First-principles data

N dangling bond + F, backed by two Si, near the interface of Si₃N₄ on polar Al₀.₂₅Ga₀.₇₅N faces, depth 1.8 Å in a-Si₃N₄ from interface 2 with the N face (000-1) of Al₀.₂₅Ga₀.₇₅N; DFT-HSE06 (remark: one site in one model; a lower structure may be missing; the passivant doesn't stay bonded at the defect; the defect moves or rebonds away from this site; a nearby site is lower; a lower state of another sort isn't counted; this method missed its lab check); ε(0/-2) − E_VBM, Al₀.₂₅Ga₀.₇₅N: 1.71 eV
nitrogen vacancy near the interface of (0001)-oriented Al₀.₂₅Ga₀.₇₅N with Al₂O₃, interface 1 (Al₂O₃ on Ga-polar Al₀.₂₅Ga₀.₇₅N(0001)), 1.5 Å into the Al₀.₂₅Ga₀.₇₅N; HISS (remark: one site in one model; the defect moves or rebonds away from this site; the same calculation in HSE06 missed its lab check); ε(+1/-1) − E_VBM, Al₀.₂₅Ga₀.₇₅N: 4.33 eV
nitrogen dangling bond with three Ga neighbours plus an added F atom, near the interface of SiO₂ grown on the polar faces of Al₀.₂₅Ga₀.₇₅N, interface 2 (SiO₂ on N-polar Al₀.₂₅Ga₀.₇₅N(000-1)), 1.1 Å into the Al₀.₂₅Ga₀.₇₅N; DFT-r2SCAN (remark: one site in one model; a lower structure may be missing; the passivant doesn't stay bonded at the defect; the defect moves or rebonds away from this site; the same calculation in HSE06 missed its lab check); ε(0/-1) − E_VBM, Al₀.₂₅Ga₀.₇₅N: 1.68 eV; ε(-1/-2) − E_VBM, Al₀.₂₅Ga₀.₇₅N: 2.04 eV